Calculated properties

We ran HSE06 hybrid DFT on Ru on Sn's site in rutile SnO2 [P42/mnm] (charge +1, spin 3/2, about D2h symmetry, nucleus: O with 3 Sn at 2.04 to 2.08 Å, 3.79 Å from the atom with the most spin, mean of 4 alike) and found that its PAW-sphere p spin population of the atom is 0.011 electrons. When substitutional S on the O site near the interface of amorphous HfO2 on monolayer MoS2 (d = 6.0 Å from interface 1 into a-HfO2, local coordination 3 × Hf) is calculated with HISS (remark: one site in one model; shallow levels aren't counted), the stable defect charge at EF = EV of 1L-MoS2 is 2 e and the stable charge state with the Fermi level at the conduction band minimum of monolayer MoS2 is 0.00 e. When an O atom (of a hydroxyl; neighbours Ga at 1.84 Å (which has 5 O), Zn at 1.93 Å (4 O); H at 0.993 Å; 0.99 Å from the defect) at interstitial H (charge +1; as a hydroxyl; nearest metals Zn at 2.5 Å, Ga at 2.5 Å, Ga at 2.6 Å, Zn at 2.6 Å and Ga at 2.7 Å) in amorphous oxide with a metal composition of In:Ga:Zn = 1:4:1 is calculated with r2SCAN meta-GGA (remark: such values missed their lab check; a learned potential made the glass), the NQCC C_Q for ¹⁷O is 6.36 MHz and the asymmetry parameter η of the electric field gradient tensor is 0.81. We ran PBEsol on r²SCAN geometries on amorphous Mo2C with one Mo atom replaced by Ga (arithmetic mean over sites) (remark: not checked against measurements; a learned potential made the glass) and found that its substitution energy relative to bulk Ga and bulk Mo is 0.42 eV. When chd adsorbed on Mo(110) precovered with 2.3 acac per nm² (1.75 nm² cell, acac: acetylacetonate, chd: 1,3-cyclohexadiene) is calculated with rev-vdW-DF2 (remark: this method missed its lab check on clean surfaces; the layer has a lower arrangement that the search missed; the clean surface's cell may differ in width), the change in adsorption energy relative to the clean surface (positive = weaker binding) is 1.16 eV. When the reaction O(surface) + 2 HBr(g) → 2 Br(surface) + H2O(g) on initially clean rutile GeO2(110) with 3.7 O atoms per nm² each replaced by 2 Br atoms (1.07 nm² surface cell) is calculated with r²SCAN+rVV10 (remark: not checked against measurements; a rebuilt layer, which a real surface needn't reach; sensitive to the slab's thickness; this coverage is unstable against its neighbours, or a lower structure was missed), the avg. reaction energy, zero to current coverage is -0.66 eV and the avg. reaction energy, initial coverage 2.8 nm⁻², final coverage as stated is 0.66 eV. When an O atom (of a hydroxyl; neighbours In at 2.11 Å (which has 5 O), Ga at 2.15 Å (5 O), In at 2.33 Å (6 O); H at 0.982 Å; 0.98 Å from the defect) at interstitial H (charge -1; as a hydroxyl; nearest metals Ga at 2.4 Å, Ga at 2.5 Å, In at 2.6 Å, In at 2.9 Å and Ga at 3.3 Å) in amorphous oxide with a metal composition of In:Ga:Zn = 3:2:1 is calculated with LAK ΔSCF on r²SCAN geometries (remark: a learned potential made the glass; metals trap two of the electrons, and in HSE06 such forms are almost never as stable as charge +1; without the cell's charged background, about 0.2 eV higher per unit of positive charge), the ΔEB(O 1s) with respect to the pristine-film O average is 1.60 eV. We ran r2SCAN meta-GGA on an undercoordinated Si atom (two bonds to O, one to Si, one dangling) near the boundary between SiO2 and the (110) surface of Si0.75Ge0.25 strained to a Si substrate (1.4 Å into the amorphous SiO2 from interface 1, total charge 0, reaction: Si-H + HCl → Si-Cl + H2) (remark: one path at one site in one model; not checked against measurements) and found that its forward reaction barrier is 1.27 eV. We ran transition-state theory on RPBE//r²SCAN+rVV10 on the reaction BCl3(g) → BCl2* + Cl* (dissociative adsorption) at the two atoms of the upper terrace's last dimer (bare Si and bare Si) on stepped Si(001)-(2×1) with rebonded SB steps, H-terminated except at the reaction site (4.73 nm² surface cell) (remark: r2SCAN+rVV10 missed its lab check on barriers; a bare dimer is flat rather than buckled in some state; a barrierless path may exist) and found that its log10 of the gas-surface reaction rate in s⁻¹ per free site at a reactant gas pressure of 1 Torr and 400 °C is -0.1, its log10 of the gas-surface reaction rate in s⁻¹ per free site at a reactant gas pressure of 1 Torr and 600 °C is 0.5, its log10 of the gas-surface reaction rate in s⁻¹ per free site at a reactant gas pressure of 1 Torr and 800 °C is 0.9 and its log10 of the gas-surface reaction rate in s⁻¹ per free site at a reactant gas pressure of 1 Torr and 1000 °C is 1.3. When Pt on Ru's site in amorphous Ru72B28 (mean over sites) is calculated with RPBE on r²SCAN geometries (remark: not checked against measurements; a learned potential made the glass; some hops differ from the host atom's; sites were chosen for an easy hop of the host's atom), the attractive interaction energy with a neighbouring Ru vacancy (negative if repulsive) is 0.31 eV. We ran HSE06-D3(BJ) on r²SCAN+rVV10 geometries on one Cl atom on free-standing pristine monolayer 1H-MoS2 (at the transition state for passing through) (remark: bonds of the sheet break open; new bonds form within the sheet) and found that its total spin magnetic moment is 1 μ_B, its largest counter-aligned local moment, magnitude within its PAW sphere is 0.57 μ_B, its μ_max (PAW sphere) is 0.65 μ_B and its calculated Eg at Γ (81-atom periodic sheet) is 0.80 eV. We ran rev-vdW-DF2 on Ru(CH2CHCHCH2)(PhEt) adsorbed on Ru(0001) precovered with 7.5 H per nm² (1.59 nm² cell, PhEt: ethylbenzene) (remark: a bond is so stretched that an adsorbate may be little more than its pieces) and found that its longest Ru-C bond length in the adsorbate is 2.22 angstrom. When a B atom (bonded to 3 H, and to Si and Co of the surface) of intact adsorbed BH3 on bare CoSi2(111), ending in a Si-Co-Si trilayer (coverage 0.91 per nm²) is calculated with r²SCAN+rVV10, the minimum bond distance r_min(B–H) is 1.20 angstrom, the longest B-H bond distance is 1.39 angstrom, the distance from adsorbate B to the bonded surface Si atom is 2.04 angstrom, the distance from adsorbate B to the bonded surface Co atom is 2.29 angstrom and the height above the topmost non-hydrogen atom of the adsorbate-free surface is 1.6 angstrom. When the reaction CH* → C* + H* on Al/Cu-terminated θ-CuAl2(101) is calculated with harmonic transition-state theory on rev-vdW-DF2 (remark: this method missed its lab check on barriers; the surface itself rearranges), the log10 of the backward rate constant in site⁻¹ s⁻¹ at 300 °C and unit coverages is 4.6. We ran r2SCAN meta-GGA on the Ge_Si-Cu_i associate in low quartz (silicon dioxide) (charge state +1) (remark: such values missed their lab check) and found that its O 1s binding energy shift relative to defect-free bulk in the initial-state approximation (single atom 1.2 Å from the defect centre) is 2.15 eV, its O 1s binding energy shift relative to defect-free bulk in the initial-state approximation (single atom 1.6 Å from the defect centre) is 1.47 eV, its O 1s binding energy shift relative to defect-free bulk in the initial-state approximation (single atom 2.6 Å from the defect centre) is 1.23 eV, its Si 2p binding energy shift relative to defect-free bulk in the initial-state approximation (single atom 2.7 Å from the defect centre) is 1.12 eV, its Si 2p binding energy shift relative to defect-free bulk in the initial-state approximation (single atom 2.9 Å from the defect centre) is 0.91 eV and its O 1s binding energy shift relative to defect-free bulk in the initial-state approximation (single atom 2.9 Å from the defect centre) is 1.25 eV. When the elementary step SiH3CH3* → SiH2CH3* + H* on NiSi(111) (Ni/Si termination, CO precoverage 8.6 nm⁻²) (surface cell area 1.16 nm²) is calculated with harmonic transition-state theory on r²SCAN+rVV10//rev-vdW-DF2 (remark: the same calculation in rev-vdW-DF2 missed its lab check on clean surfaces' barriers; the surface itself rearranges), the log10(kf/s⁻¹) at 200 °C is 1.6, the log10(kf/s⁻¹) at 300 °C is 3.3, the log10(kf/s⁻¹) at 400 °C is 4.4 and the log10(sr) at 300 °C, with sr the reactive sticking coefficient without blocking by the layer is -9.1. When V_O near the interface of amorphous Al2O3 deposited on monolayer MoS2 (d = 6.2 Å from interface 1 into a-Al2O3, local coordination 3 × Al) is calculated with r²SCAN+rVV10 (remark: one site in one model; shallow levels aren't counted; a nearby site is lower; a lower state of another sort isn't counted; includes a wider rearrangement of the stack; a lower structure may be missing), the most stable charge state from VBM to CBM of ML MoS2 is 2 e. When a pair of substitutional titanium (replacing aluminum) and interstitial oxygen atoms in cubic Al (aluminium) [#225] (cell with 108 lattice sites, defect–defect distance 4.33 Å, 1 bridging host atom, O 4-fold coordinated to Al) is calculated with RPBE on rescaled r²SCAN geometries (remark: not checked against measurements; the interaction reaches far, so further shells and periodic images may matter), the binding energy (positive for attraction) is 0.082 eV. When the O_N-Si_N associate in β-trisilicon tetranitride (charge -1, spin 1/2, on the N site with 3 Si at a mean 1.74 Å and the N site with 3 Si at a mean 1.74 Å, about C1 symmetry, nucleus: Si with 3 N at 1.75 to 1.78 Å, with the most spin) is calculated with HSE06 hybrid DFT, the N↑ − N↓ in the atom's Voronoi cell is 0.411 electrons, the net s-electron spin within the atom's projector augmented-wave sphere is 0.113 electrons, the PAW-sphere p spin population of the atom is 0.142 electrons and the d-projected spin magnetization within the atom's PAW sphere is 0.003 electrons. When cubic AlMo3 [#223] (Cr3Si structure, sheared on the (011) plane in the [100] direction, all other stresses zero) is calculated with r2SCAN meta-GGA, the shear-induced dilatation at 1.4% shear strain is 0.0 %, the shear-induced dilatation at 3.5% shear strain is 0.1 %, the shear-induced dilatation at 7% shear strain is 0.2 %, the shear-induced dilatation at 10.5% shear strain is 0.4 %, the shear-induced dilatation at 14% shear strain is 0.8 % and the shear-induced dilatation at 17.5% shear strain is 1.2 %. When layered hexagonal (held flat) AlN with Ga on 8.33% of the cation sites and Lu on 8.33% of the cation sites (stress-free, one quasi-random Al40Ga4Lu4N48 cell) is calculated with DFT-LDA (remark: not checked against measurements), the lattice constant a is 3.331 angstrom and the cell parameter c is 4.202 angstrom. When Mn substituting for Sc at the coincidence interface of Al3Sc(111) with N-terminated TiN(111) (one solute atom per 0.87 nm², matched at 1:4 surface cells, rotated by 0°, TiN strained by -3.4% and -3.4%) is calculated with DFT (PBEsol) (remark: the same calculation in r2SCAN missed its lab check; an idealized interface, with no sites tried inside the TiN; the conductor would break within itself first), the Δ(2γ_int) per solute atom in the Rice-Wang model, solute on the Al3Sc fracture surface (negative = embrittling) is -0.38 eV. We ran r2SCAN meta-GGA on oxygen interstitial (O_i) in amorphous Ga-Zn oxide with Ga:Zn = 1:2 (site stable as a peroxide ion at charge 0, where one O sits 1.96 Å from Zn and 1.98 Å from Ga and the other 1.89 Å from Ga and 2.08 Å from Zn) (remark: a learned potential made the glass; not checked against measurements, and a related check on crystals missed; one site in one model) and found that its ε(0/2-) − Ev is 0.14 eV. We ran PBEsol ΔSCF on r²SCAN+rVV10 geometries on a C atom (bonded to 3 H and N; one of 8 alike) of intact adsorbed Hf(NMe2)4 on bare Si0.5Ge0.5(100), with buckled dimers (p(2×2)) (coverage 0.82 per nm²) (remark: not checked against measurements; one random arrangement of the alloy; a bond of the surface opens) and found that its C 1s CLS referenced to C bonded to 3 H and N in free Hf(NMe2)4, average of 8 like atoms is -0.09 eV.